First-principles data

1. hydroxylated (-111) surface of monoclinic ZrO2 with 4.5 bridging OH groups per nm², Cl atom (bonded to B, and to Zr of the surface; one of 2 alike) of intact adsorbed BCl3, coverage 0.75 per nm²: r2SCAN+rVV10 (remark: a bond of the surface opens) bond distance R(Cl–B) 1.88 Å, adsorbate–substrate bond distance d(Cl–Zr) 2.88 Å, height above the topmost non-hydrogen atom of the adsorbate-free surface 1.2 Å
2. 4H-SiC, Be on the Si site (Be_Si), 4H polytype, charge -2, C3v symmetry, local vibrational mode: the 3rd highest of 3, mostly of atoms other than the defect's Be, 2-fold degenerate, in a phonon gap: r²SCAN (remark: its lab check passed, but had no case like this) harmonic wavenumber ν̃ 656 cm-1
3. gaseous NbF, name: niobium monofluoride: G0W0@ωB97X-D3(BJ)//ωB97X-D3(BJ) (remark: not checked against measurements) ionisation energy of occupied level 1, counted from the highest, degenerate levels grouped 7.4 eV, ionisation energy of occupied level 2, counted from the highest, degenerate levels grouped 7.4 eV, ionisation energy of occupied level 3, counted from the highest, degenerate levels grouped 7.9 eV, ionisation energy of occupied level 4, counted from the highest, degenerate levels grouped 14.1 eV, ionisation energy of occupied level 5, counted from the highest, degenerate levels grouped 14.5 eV, ionisation energy of occupied level 6, counted from the highest, degenerate levels grouped 14.7 eV
4. fluorine-on-oxygen substitutional defect in InGaZnO4 (amorphous), at an O site originally bonded to Ga at 1.93 Å, Zn at 1.95 Å, Ga at 1.97 Å: HSE06 (relaxed in HSE06) (remark: a learned potential made the glass; not checked against measurements; one site in one model) Fermi level, counted upwards from the conduction band minimum, at which the ion takes two electrons and parts into a neutral O vacancy and a distant ion (charge +1) 0.82 eV
5. monoclinic Ga2O3, Os on the Ga site (Os_Ga), on the Ga site with 6 O neighbours at a mean 2.00 Å, net spin 3 μB at charge +2 and 2 μB at charge +1: DD-r2SCAN (remark: such barriers missed their lab check, and real ones can be far lower) Eb (Marcus), electron capture, q = +2 1.19 eV
6. AlN, N–B complex (N_i–B_Al), charge 0, spin 1/2, about Cs symmetry, nucleus: N with 1 B at 1.64 Å and 3 Al at 1.91 to 1.95 Å, 2.59 Å from the atom with the most spin, mean of 2 alike: r2SCAN on HSE06 geometries ¹⁴N nuclear quadrupole coupling constant 1.48 MHz, local spin population from Voronoi analysis 0.027 electrons
7. Ge(111) surface with each topmost Ge atom bonded to one H atom, etch step (*Ge)3Ge(CH3) + H2O(g) → (*Ge)2Ge(CH3)(OH) + *GeH (H2O breaking the Ge-Ge back bond), 1.25 nm² cell: HSE06-D3(BJ)//r2SCAN+rVV10 with a ωB97M-V cluster correction (remark: not checked against measurements) energy change on adsorption of the intact reactant (negative if bound) -0.11 eV, reaction energy from separated reactants to product 0.99 eV
8. pristine Al(111), C atom (bonded to H, O and 2 C) of intact adsorbed AlMe2(OiPr), coverage 0.91 per nm²: RPBE ΔSCF on r2SCAN+rVV10 geometries (remark: its lab check passed, but had no case like this) C 1s BE (vs. EF, one-point calibration to experiment) 286.66 eV
9. the reaction AlCl3* → AlCl2* + Cl* on Al/Rh-terminated RhAl(110) precovered with 5.9 Cl per nm², 1.01 nm² cell: harmonic transition-state theory on rev-vdW-DF2 (remark: this method missed its lab check on clean surfaces' barriers; an adsorbed state may be short-lived; the saddle has no imaginary mode on a rigid slab; the layer rearranges into a higher form than its reference, and a lower one may exist; may be too fast, as any rise to the separated fragments isn't counted) decadic logarithm of the forward rate coefficient in s⁻¹ at 200 °C 7.8, decadic logarithm of the forward rate coefficient in s⁻¹ at 300 °C 8.7, decadic logarithm of the forward rate coefficient in s⁻¹ at 400 °C 9.3
10. Mo_i in Si-rich a-SiN:H with 13 at.% H, charge 0, mean over cells: r2SCAN+rVV10 on r2SCAN geometries (remark: not checked against measurements; the glass is a bond-switching model; a lower path may be missing) diffusion barrier for 10 Å of travel starting at the global-minimum site 3.48 eV
11. bixbyite In2O3, Tc on the In site (Tc_In), charge +1, spin 3/2, on the In site with 6 O at a mean 2.18 Å, about S6 symmetry, nucleus: In with 6 O at 2.12 to 2.27 Å, 3.35 Å from the atom with the most spin, mean of 6 alike: r2SCAN on HSE06 geometries (remark: the isotropic part lacks core polarization) indium-115 isotropic HFC constant 79.7 MHz, axial component of the ¹¹⁵In hyperfine tensor, (A∥ − a_iso)/2 2.00 MHz
12. initially bare WO3(001) (monoclinic phase), 3.7 O/nm² exchanged, 2 Cl in for every O out, reaction O(surface) + Cl2(g) → 2 Cl(surface) + 1/2 O2(g), 1.08 nm² cell: HSE06//r2SCAN+rVV10 (remark: not checked against measurements) mean reaction energy between zero coverage and this coverage 0.45 eV
13. GaF3(01-12) plus one GaF3 unit, reaction Ga* + 3 F* + 2 C2H6(g) → GaF(C2H5)2(g) + 2 HF(g) at the added Ga atom (originally bonded to 6 F), 2.01 nm² cell: HSE06-D3(BJ)//r2SCAN+rVV10 (remark: r2SCAN+rVV10 missed its lab check on which materials etch) total reaction energy per atom removed 4.04 eV
14. the aqueous cleavage of the Si-O bond of Si(OSiH3)2(OCH3)-OSiH3 (a cluster model of SiO2) by H3PO4, 3 further explicit waters, etchant at 1 mol/L, an alternative to the lowest path found, associative path: ωB97M-V/C-PCM//B3LYP-D4 (remark: this method missed its lab check) ΔG‡ at 25 °C (maximum rise in G from the reactants or any prior minimum) 71.9 kJ mol⁻¹
15. gaseous P(CF3), name: (trifluoromethyl)phosphorus: binary-encounter-Bethe (BEB) theory on G0W0 levels//ωB97X-D3(BJ) (remark: not checked against measurements) 100 eV total electron ionisation (EI) cross-section 8.14 Å², 200 eV total electron ionisation (EI) cross-section 7.07 Å², 500 eV total electron ionisation (EI) cross-section 4.49 Å², 1000 eV total electron ionisation (EI) cross-section 2.82 Å²
16. C (Fd-3m, no. 227), C–As complex (C_i–As_C), charge 0, spin 1/2, about Cs symmetry, nucleus: C with 4 C at 1.50 to 1.56 Å, 2.17 Å from the atom with the most spin, mean of 2 alike: r2SCAN on HSE06 geometries (remark: its atoms moved far from the named sites; in a test radical the isotropic part was over 25% off the all-electron value) ¹³C Fermi contact term a 46.1 MHz, b(¹³C) (where A∥ = a + 2b) 3.99 MHz
17. reaction AlH3(N(CH3)3)* → AlH2(N(CH3)3)* + H* on Al/Sc-terminated Al3Sc(111) precovered with 2.5 Me-amd per nm², 2.03 nm² cell, Me-amd: N,N'-dimethylacetamidinate: RPBE//rev-vdW-DF2 (remark: the layer rearranges into a higher form than its reference, and a lower one may exist) saddle-point energy with respect to the gaseous reactant 0.31 eV
18. Q³ α-cristobalite SiO2(101) surface (4.9 SiOH nm⁻²), band of the Si-O stretch of OH bonded to Hf and Si (one mode per cell) at the reacting site before the step O-HfCl3* + tBuOH → O-HfCl2(OtBu)* + HCl (earlier: HfCl4 binds at O-H and loses Cl as HCl), 1.6 nm² cell: r2SCAN+rVV10 (remark: such values missed their lab check in r2SCAN+rVV10; less sure, as it couples to atoms that were held) band position (harmonic approximation) 830 cm-1, harmonic freq. (deuterated, H → D) 808 cm-1
19. Al0.25Ga0.75N grown pseudomorphically on GaN(0001), N atom (bonded to 4 Ga at 1.98 to 2.15 Å and 1 Al at 2.21 Å; 4.9 Å from the defect's centre; 1.4 Å into the GaN from the interface at the Ga face (0001) of GaN) at an N vacancy (charge +3; 3.5 Å into the Al0.25Ga0.75N from the interface at the Ga face (0001) of GaN) in a stack: PBEsol ΔSCF on HSE06 geometries (remark: atoms' shifts narrowly missed their lab check; one small model of the interface; the alloy is an ordered stand-in) N 1s core-level shift relative to the mean binding energy inside defect-free GaN 1.14 eV, initial-state part of ΔEB(N 1s) w.r.t. the mean EB of interior sites in GaN with the defect absent 1.27 eV, final-state contribution to the N 1s binding-energy shift relative to the mean line inside defect-free GaN -0.13 eV
20. Ruddlesden-Popper phase Ba4Hf3O10, (001) film at 0% biaxial strain, space group I4/mmm, the ideal Ruddlesden-Popper cell's axes a ≤ b, single domain at 0 K and fixed strain: PBEsol (remark: not checked against measurements; its symmetry isn't settled) large-signal εr (E ⊥ film plane, ±1 MV/cm) 26.4, out-of-plane polarization change ΔP⊥ under an applied field of 1 MV/cm 2.25 μC/cm², out-of-plane Wst at 1 MV/cm 1.12 J/cm³
21. CHC/θ-CuAl2(101) (Al/Cu-terminated), 1.41 nm² cell: r2SCAN+rVV10//rev-vdW-DF2 (remark: not checked against measurements; the surface itself rearranges) adsorbate formation energy averaged over the layer, 5.7 nm⁻², with chemical potentials set by CH4(g) and H2(g) 3.56 eV, adsorbate formation energy averaged over the layer, 8.5 nm⁻², with chemical potentials set by CH4(g) and H2(g) 3.83 eV, adsorbate formation energy averaged over the layer, 12.8 nm⁻², with chemical potentials set by CH4(g) and H2(g) 4.14 eV
22. Ru (Fm-3m), in shear on (001) along [100], other stresses relaxed: RPBE true stress in shear at 1.4% strain 3.21 GPa, true stress in shear at 3.5% strain 8.04 GPa
23. pristine Cu(100), ordered monolayer of the thiol C11H22S (R-SH → RS* + ½ H2, R = undec-10-enyl), 3.94 molecules per nm², 1 per cell: r2SCAN+rVV10 on rev-vdW-DF2 geometries (remark: this kind of calculation missed its lab check; without the metal adatoms that real thiolates bind; such changes were mostly too negative) change in work function after coating (Δφ) -1.23 eV
24. gaseous Ni(O2CH)2, name: bis(formato)nickel: G0W0@ωB97X-D3(BJ)//ωB97X-D3(BJ) (remark: not checked against measurements; a ground state's spin is unsure) ionisation energy of occupied level 7, counted from the highest, degenerate levels grouped 12.3 eV, ionisation energy of occupied level 8, counted from the highest, degenerate levels grouped 12.3 eV, ionisation energy of occupied level 9, counted from the highest, degenerate levels grouped 12.6 eV, ionisation energy of occupied level 10, counted from the highest, degenerate levels grouped 12.9 eV, ionisation energy of occupied level 11, counted from the highest, degenerate levels grouped 13.1 eV, ionisation energy of occupied level 12, counted from the highest, degenerate levels grouped 13.4 eV